Calculated properties

As1 Ba1 Mg1 P1 Sr1 (Cmc2₁), (100) facet, top layer As1 Ba1 Mg1 P1 Sr1, then As1 Ba1 Mg1 P1 Sr1 by r2SCAN+rVV10 => outward relaxation of surface Sr atoms relative to the slab center -0.11 Å, outward relaxation of surface P atoms relative to the slab center 0.02 Å, outward relaxation of surface Ba atoms relative to the slab center -0.07 Å, outward relaxation of surface Mg atoms relative to the slab center -0.08 Å, outward relaxation of surface As atoms relative to the slab center -0.14 Å
Se3 Sn2 Sr1 (Immm), (001) facet, top layer a half-occupied layer of SrSe, then SnSe by r2SCAN+rVV10 => outward relaxation of surface Sr atoms relative to the slab center -0.16 Å, outward relaxation of surface Se atoms relative to the slab center -0.04 Å
Ag2 Se4 Sn3 (C2/m), (110) facet, top layer a half-occupied layer of Sn, then Se by r2SCAN+rVV10 => outward relaxation of surface Sn atoms relative to the slab center -0.20 Å
Ba3 Mg1 O6 Pt1 (R3̄c), (112̄0) facet, top layer 2 Ba, then 2 O by r²SCAN => outward relaxation of surface Ba atoms relative to the slab center -0.15 Å